First-principles data

r²SCAN gives the recoil ejection of Mo from the surface of (100)-oriented molybdenum with 10.1 × 10¹⁴ nitrogen atoms/cm² added to its bare surface (Mo launched straight out along the surface normal, 9×Mo-Mo + 4×Mo-N bonds, 0.25 Å under the highest atom, A = 0.79 nm², T = 0 K) a mean Mo-Mo anchoring bond length, pre-kick of 3.05 Å, a ⟨d(Mo-N)⟩ to the surface before the kick of 2.25 Å, a net atomic charge from Bader analysis of the Mo atom about to be kicked of 0.98 e, an average net atomic charge (Bader) per Mo atom bonded to it before the recoil is applied of 0.57 e and an average net atomic charge (Bader) per N atom bonded to it before the recoil is applied of -1.32 e.